Task: estimate the PW91 result for the (100) surface of TaW [Cmmm] (9.7 Å film).
Answer: density of states within about 0.2 eV of the Fermi level 1.244 states/eV per atom

Task: estimate the LDA result for TiHfS₂Se₂ [Pm] (remark: doubtful).
Answer: density of states within about 0.2 eV of the Fermi level 0.157 states/eV per atom

Task: estimate the r²SCAN result for a (101̄0)-oriented VN surface [P6₃/mmc] (9.5-Å-thick slab).
Answer: density of states within about 0.2 eV of the Fermi level 0.609 states/eV per atom

Q: What does PBE give for a (110)-oriented ZnAgPt₂ surface [P4/mmm] (8.1-Å-thick slab)?
A: The density of states within about 0.2 eV of the Fermi level is 0.470 states/eV per atom.

Task: estimate the PBE result for a (101̄0)-oriented Hf₃As₂S₃ surface [P6̄2m] (18.5-Å-thick slab).
Answer: density of states within about 0.2 eV of the Fermi level 0.140 states/eV per atom

Q: What does PBE give for a free-standing 2D crystal of NbSSe [R3m] (2 layers thick)?
A: The density of states within about 0.2 eV of the Fermi level is 0.886 states/eV per atom.

Task: estimate the BLYP result for AlPb [C2/m].
Answer: density of states within about 0.2 eV of the Fermi level 0.430 states/eV per atom and mean Fermi velocity 11.14 10⁵ m/s

Q: What does PBE give for the (110) surface of Heusler VMn2Al [Fm-3m] (8.1 Å film) (remark: doubtful)?
A: The density of states within about 0.2 eV of the Fermi level is 0.820 states/eV per atom, the spin polarisation near the Fermi level is -32.91 % and the largest spin moment on one atom is 2.720 μB.

Task: estimate the PBEsol result for MoTaC₂ [P6̄m2].
Answer: density of states within about 0.2 eV of the Fermi level 0.513 states/eV per atom, mean Fermi velocity 3.658 10⁵ m/s, shear modulus (Hill average) 190.2 GPa, Young's modulus (Hill average) 480.3 GPa, elastic constant C11 559.0 GPa and elastic constant C12 228.2 GPa

Q: What does optB88-vdW give for CrCuBr₄ [P2/m]?
A: The density of states within about 0.2 eV of the Fermi level is 0.548 states/eV per atom, the spin polarisation near the Fermi level is 87.79 % and the largest spin moment on one atom is 3.082 μB.

Task: estimate the r²SCAN result for a (110)-oriented B2 TiRu surface (6.5-Å-thick slab).
Answer: density of states within about 0.2 eV of the Fermi level 0.660 states/eV per atom

Q: What does r²SCAN give for a (0001) film of Ti (about 9 Å thick, with Ta for the outermost Ti)?
A: The density of states within about 0.2 eV of the Fermi level is 1.664 states/eV per atom.

Task: estimate the MS2 result for a (0001)-oriented 2H-Ag surface (9.5-Å-thick slab).
Answer: density of states within about 0.2 eV of the Fermi level 0.309 states/eV per atom

Task: estimate the r²SCAN result for a (010)-oriented Zr₄CN₃ surface [C2/m] (8.0-Å-thick slab).
Answer: density of states within about 0.2 eV of the Fermi level 0.538 states/eV per atom

Q: What does PBE give for the (100) surface of NbMo [P2/m] (9.3 Å film)?
A: The density of states within about 0.2 eV of the Fermi level is 0.674 states/eV per atom.

Task: estimate the PBE result for a (110)-oriented AlMn₂Nb surface [Fm3̄m] (6.4-Å-thick slab).
Answer: density of states within about 0.2 eV of the Fermi level 0.918 states/eV per atom, spin polarisation near the Fermi level -35.65 % and largest spin moment on one atom 2.501 μB